Computed values

Calculations on oxygen vacancy with incorporated nitrogen near the interface between amorphous Al2O3 and the amorphous InGa3Zn2O8 beneath it (z = 0.3 Å into amorphous InGa3Zn2O8, with z = 0 at interface 1) with hybrid DFT (HSE06) (remark: one site in one model; the glass itself may hold the carrier; this method missed its lab check) yield an ε(0/-1) − E_VBM, a-InGa3Zn2O8 of 2.44 eV.